We ran r2SCAN on Ca6IrAu [P-31c] and found that its resistivity × MFP, worst axis is 38.0 ×10⁻¹⁶ Ω m².

We ran r2SCAN on titanium tin carbide MAX phase [P6₃/mmc] and found that its resistivity × MFP, worst axis is 26.5 ×10⁻¹⁶ Ω m².

When SrCu₄Al₆ [P6̄m2] is calculated with r2SCAN, the resistivity × MFP, worst axis is 26.4 ×10⁻¹⁶ Ω m².

We ran r2SCAN on MnFeOTe [P2₁/m] and found that its resistivity × MFP, worst axis is 345 ×10⁻¹⁶ Ω m² and its spin polarization of the current is -59 %.

When La2AgSn8 [P4/mmm] is calculated with r2SCAN, the resistivity × MFP, worst axis is 16.3 ×10⁻¹⁶ Ω m².

We ran r2SCAN+rVV10 on BaAg3Sb2 [P-3m1] and found that its resistivity × MFP, worst axis is 26.7 ×10⁻¹⁶ Ω m².

When ScAu₂Zn₃ [P6/mmm] is calculated with r2SCAN, the resistivity × MFP, worst axis is 30.8 ×10⁻¹⁶ Ω m².

We ran r2SCAN on Y₄ZrN₅ [I4/m] and found that its resistivity × MFP, worst axis is 26.1 ×10⁻¹⁶ Ω m².